Formula	Symmetry	Functional	Remark	top zone-centre optical mode [cm^-1]
Cd2Zn2SeTe3	P-4m2	PBEsol	without LO-TO splitting	193